Computed values

an unsupported (111) nanosheet of 5 cation layers taken from the cubic P-43m polymorph of ZrO2 (at -3% biaxial strain, bare, held to its symmetry) was studied in r2SCAN+rVV10 (remark: not checked against measurements; keeps its phase only while its symmetry is held), where its mean bond length of oxygen with 3 cation neighbours on the negatively polarised face equals 2.19 Å, its average Bader charge of O bonded to 3 cations at the negative polar face equals -1.34 e, its mean bond length of oxygen with 4 cation neighbours on the negatively polarised face equals 2.19 Å and its average Bader charge of O bonded to 4 cations at the negative polar face equals -1.35 e.
Within r2SCAN+rVV10, an m-Hf0.5Zr0.5O2 (111) slab in vacuum (P21/c, 5 cation layers) (Hf and Zr on alternating planes, each surface covered with 3 H2O per 49 Å² cell) (remark: not checked against measurements; sensitive to the arrangement of H) is found to have an average bond length of 3-fold coordinated O at the surface with the lower vacuum level of 2.13 Å, an average Bader charge of 3-fold cation-coordinated oxygen at the lower-vacuum-level surface of -1.32 e, an average bond length of 4-fold coordinated O at the surface with the lower vacuum level of 2.18 Å, an average Bader charge of 4-fold cation-coordinated oxygen at the lower-vacuum-level surface of -1.36 e, an average bond length of OH bonded to 1 cation on the surface with the lower vacuum level of 2.11 Å and an average net Bader charge of OH with 1 cation neighbor at the lower-vacuum-level surface of -0.68 e.
a Pca2_1 HfO2 (111) slab in vacuum (5 cation layers) (polar axis c, in-plane lattice relaxed, with areas as cut, with 1 × (OH⁻ added on the positive face and H⁺ added on the negative face) per 45 Å² cell) was studied in r2SCAN+rVV10 (remark: not checked against measurements), where its average bond length of 3-fold coordinated O at the positive polar surface equals 2.16 Å, its mean Bader charge of 3-coordinate oxygen at the positively polarised face equals -1.32 e, its average bond length of 4-fold coordinated O at the positive polar surface equals 2.17 Å, its mean Bader charge of 4-coordinate oxygen at the positively polarised face equals -1.34 e, its mean distance from OH to its 2 neighboring cations at the surface with positive polarization charge equals 2.21 Å and its avg. Bader partial charge of OH (bound to 2 cations, positive polar surface) equals -0.69 e.
Within r2SCAN+rVV10, a suspended 8-cation-layer-thick TiO2 membrane cut parallel to the (100) plane of anatase (I41/amd) (2×1 cell, with 2 × (O replaced by 2 F) on each face per 72 Å² cell) (remark: not checked against measurements) is found to have a mean bond distance from surface O to its 3 nearest-neighbor cations of 1.97 Å and a mean Bader charge qB of μ_3-O at the surface of -1.20 e.
Within r2SCAN+rVV10, a free-standing (010) film of 10 cation layers cut from β (C2/m) Ga2O3 (indexed on a 12.2 × 3.0 × 5.8 Å cell, with 3 × (O replaced by 2 F) on each face per 69 Å² cell) (remark: not checked against measurements) is found to have a mean bond distance from surface O to its 3 nearest-neighbor cations of 1.92 Å and a mean Bader charge qB of μ_3-O at the surface of -1.28 e.
a freestanding ZnO thin film with (10-10) orientation and 5 cation layers derived from the wurtzite structure (P63mc) (pristine surface) was studied in r2SCAN+rVV10 (remark: not checked against measurements), where its mean bond distance from surface O to its 3 nearest-neighbor cations equals 1.89 Å, its mean Bader charge qB of μ_3-O at the surface equals -1.22 e, its mean bond distance from surface O to its 4 nearest-neighbor cations equals 1.95 Å and its mean Bader charge qB of μ_4-O at the surface equals -1.25 e.
Within r2SCAN+rVV10, a free-standing (-201) film of 2 cation layers cut from θ (C2/m) Al2O3 (indexed on a 11.8 × 2.9 × 5.6 Å cell, bare) (remark: not checked against measurements; the film left that phase as it relaxed, and what it became depends on the search) is found to have an average bond length of 3-fold coordinated O at the surface with the lower vacuum level of 1.84 Å and an average Bader charge of 3-fold cation-coordinated oxygen at the lower-vacuum-level surface of -1.66 e.